Simulation summary

NiCu in Fdd2 by LAK (remark: doubtful: it includes the strain energy of another functional's geometry) => energy relative to the P-6m2 order -10.61 meV/atom
MoSeTe in P3m1, P3m1 ordering, 7% unlike pairs by rev-vdW-DF2 => energy relative to the P-6m2 order -2.000 meV/atom
HfZr$_2$N$_3$ in P6$_3$/mmc by r²SCAN (remark: doubtful: it includes the strain energy of another functional's geometry) => energy relative to the P-6m2 order -0.144 meV/atom
Fe$_3$SSe$_2$ in P6$_3$/mmc by LDA (remark: doubtful: it includes the strain energy of another functional's geometry) => energy relative to the P-6m2 order 8.965 meV/atom
MoSSe in P3m1 by MACE-MPA-0+D3(BJ) (machine-learned potential) => energy relative to the P-6m2 order -0.341 meV/atom
ordered W$_{0.25}$Mo$_{0.75}$N in P3m1, P3m1 ordering, 6% unlike pairs by PBEsol (remark: doubtful: it includes the strain energy of another functional's geometry) => energy relative to the P-6m2 order -16.47 meV/atom
ScTaInC in P3m1, P3m1 ordering, 33% unlike pairs by LDA (remark: doubtful: it includes the strain energy of another functional's geometry) => energy relative to the P-6m2 order -2.966 meV/atom
HfMo$_2$N$_3$ in P6$_3$/mmc by PET-OMat-S (machine-learned potential) => energy relative to the P-6m2 order -4.274 meV/atom